{"compound": "BC8 Sn", "method": "DFT-LDA", "remark": "doubtful: it includes the strain energy of another functional's geometry", "energy per atom referenced to the P63/mmc structure [meV per atom]": 46.67}
{"compound": "C", "space_group": "R-3m", "system": "initialized in form 1 of R-3m", "method": "optB88-vdW", "energy per atom referenced to the P63/mmc structure [meV per atom]": 5.80}
{"compound": "TiP", "space_group": "Fm-3m", "system": "rock-salt (B1) input geometry", "method": "AM05", "remark": "doubtful: it includes the strain energy of another functional's geometry", "energy per atom referenced to the P63/mmc structure [meV per atom]": -33.89}
{"compound": "BN", "space_group": "P-6m2", "method": "PET-OMat-S (machine-learned potential)", "remark": "doubtful: it includes the strain energy of another functional's geometry", "energy per atom referenced to the P63/mmc structure [meV per atom]": 2572}
{"compound": "Cs2Se", "space_group": "P21/c", "method": "PBE+D3(BJ)", "energy per atom referenced to the P63/mmc structure [meV per atom]": -40.09}
{"compound": "CuSe", "space_group": "Fm-3m", "method": "DFT-LDA", "remark": "doubtful: it includes the strain energy of another functional's geometry", "energy per atom referenced to the P63/mmc structure [meV per atom]": 10.18}
{"compound": "rock-salt HfN", "space_group": "Fm-3m", "method": "DFT (PBE)", "remark": "doubtful: it includes the strain energy of another functional's geometry", "energy per atom referenced to the P63/mmc structure [meV per atom]": -22.18}
{"compound": "Mn3Ge", "space_group": "Pm-3m", "method": "revTPSS", "remark": "doubtful: it includes the strain energy of another functional's geometry", "energy per atom referenced to the P63/mmc structure [meV per atom]": 11.31}
{"compound": "VN", "space_group": "P63/mmc", "system": "NiAs-type starting geometry", "method": "r2SCAN meta-GGA", "remark": "doubtful: it includes the strain energy of another functional's geometry", "energy per atom referenced to the P63/mmc structure [meV per atom]": 48.80}
{"compound": "PtSb", "space_group": "Fm-3m", "method": "PET-MAD-S 1.6 (machine-learned potential)", "energy per atom referenced to the P63/mmc structure [meV per atom]": 195.2}
{"compound": "A15 V3Ga", "method": "SCAN", "remark": "doubtful: it includes the strain energy of another functional's geometry", "energy per atom referenced to the P63/mmc structure [meV per atom]": -82.51}
{"compound": "NiAs", "space_group": "P63/mmc", "system": "started as wurtzite", "method": "DFT (PBE)", "energy per atom referenced to the P63/mmc structure [meV per atom]": 254.0}
{"compound": "FeS", "space_group": "P63mc", "method": "PET-OMat-S (machine-learned potential)", "energy per atom referenced to the P63/mmc structure [meV per atom]": -17.70}
{"compound": "TiGe", "space_group": "P63/mmc", "system": "NiAs-type starting geometry", "method": "DFT (PBEsol)", "energy per atom referenced to the P63/mmc structure [meV per atom]": -306.4}